amorphous In$_{2}$O$_{3}$ (a-In$_{2}$O$_{3}$), In atom (with a share of the trapped electrons; neighbours O at 2.11, 2.11, 2.17 and 2.22 Å; nearest metal In at 3.11 Å; 1.99 Å from the defect) at an O vacancy (charge 0; the missing O was bonded to 4 In; nearest metals In at 2.0 Å, In at 2.0 Å, In at 2.4 Å, In at 2.7 Å and In at 4.0 Å) by r2SCAN meta-GGA (remark: such values missed their lab check, which had only other elements; a learned potential made the glass; it may ionize in a larger cell; the sign means little, as η is near 1) -> QCC C_Q for In-115 -77 MHz, electric field gradient asymmetry parameter 0.97
amorphous phase of InGaZnO$_{4}$ (3 K/ps quench), In atom (bonded to 5 O; to 6 O without the defect; 2.41 Å from the defect) at an O vacancy holding one H (charge +1; as H on metal; the missing O was bonded to 2 In and 1 Ga; nearest metals Ga at 1.9 Å, In at 2.0 Å, In at 2.4 Å, Ga at 3.3 Å and Zn at 3.4 Å) by HSE06 on r2SCAN geometries (remark: such values missed their lab check, which had only other elements; a learned potential made the glass) -> QCC C_Q for In-115 -365 MHz
a-In–Ga–Zn–O with cation ratio In:Ga:Zn = 4:2:3, In atom (bonded to 6 O; 3.73 Å from the defect) at an O vacancy holding two H (charge +2; as one H on metal and a hydroxyl; the missing O was bonded to 2 In and 2 Ga; nearest metals Ga at 1.8 Å, Ga at 2.2 Å, In at 2.4 Å, In at 2.5 Å and Zn at 3.5 Å) by HSE06 on r2SCAN geometries (remark: such values missed their lab check, which had only other elements; a learned potential made the glass) -> QCC C_Q for In-115 -118 MHz
a-In–Ga–Zn–O with cation ratio In:Ga:Zn = 10:1:1, In atom (bonded to 7 O; to 6 O without the defect; 2.40 Å from the defect) at interstitial H (charge -1; as a hydroxyl; nearest metals Ga at 2.4 Å, In at 2.4 Å, Zn at 2.6 Å, In at 2.8 Å and In at 3.1 Å) by r2SCAN meta-GGA (remark: such values missed their lab check, which had only other elements; a learned potential made the glass; metals trap two of the electrons, and in HSE06 such forms are almost never as stable as charge +1; includes a lasting rearrangement of the glass) -> QCC C_Q for In-115 95 MHz, electric field gradient asymmetry parameter 0.78
amorphous In-Zn oxide (In:Zn = 1:5), In atom (with a share of the trapped electrons; neighbours O at 2.09, 2.18, 2.24 and 2.38 Å; nearest metal In at 2.80 Å; 2.05 Å from the defect) at an O vacancy holding one H (charge -1; as H on metal; the missing O was bonded to 3 In; nearest metals In at 2.1 Å, In at 2.1 Å, In at 2.3 Å, In at 3.5 Å and Zn at 3.5 Å) by r2SCAN meta-GGA (remark: such values missed their lab check, which had only other elements; a learned potential made the glass; it may ionize in a larger cell; metals trap two of the electrons, and in HSE06 such forms are almost never as stable as charge +1) -> QCC C_Q for In-115 380 MHz, electric field gradient asymmetry parameter 0.61
a-In–Ga–Zn–O with cation ratio In:Ga:Zn = 5:1:3, In atom (with a share of the trapped electrons; neighbours O at 2.15, 2.15, 2.22 and 2.28 Å; nearest metal Ga at 2.67 Å; 2.69 Å from the defect) at interstitial H (charge -1; as a hydroxyl; nearest metals Ga at 2.4 Å, In at 2.4 Å, In at 2.7 Å, Ga at 2.9 Å and In at 2.9 Å) by HSE06 on r2SCAN geometries (remark: such values missed their lab check, which had only other elements; a learned potential made the glass; the structure isn't a minimum in HSE06; metals trap two of the electrons, and in HSE06 such forms are almost never as stable as charge +1; includes a lasting rearrangement of the glass) -> QCC C_Q for In-115 -314 MHz, electric field gradient asymmetry parameter 0.56
amorphous In-Ga-Zn oxide (In:Ga:Zn = 2:1:2), In atom (bonded to 5 O; 2.59 Å from the defect) at interstitial H (charge -1; as a hydroxyl; nearest metals In at 2.6 Å, Zn at 2.7 Å, In at 2.7 Å, In at 2.7 Å and In at 2.8 Å) by LAK on r2SCAN geometries (remark: such values missed their lab check, which had only other elements; a learned potential made the glass; it may ionize in a larger cell; metals trap two of the electrons, and in HSE06 such forms are almost never as stable as charge +1; includes a lasting rearrangement of the glass) -> QCC C_Q for In-115 -173 MHz
amorphous In-Zn oxide (In:Zn = 1:3), In atom (bonded to 6 O; 3.77 Å from the defect) at an O vacancy (charge 0; the missing O was bonded to 1 In and 3 Zn; nearest metals Zn at 1.7 Å, In at 1.9 Å, Zn at 2.1 Å, Zn at 2.4 Å and Zn at 3.2 Å) by LAK on r2SCAN geometries (remark: such values missed their lab check, which had only other elements; a learned potential made the glass; it may ionize in a larger cell) -> QCC C_Q for In-115 -116 MHz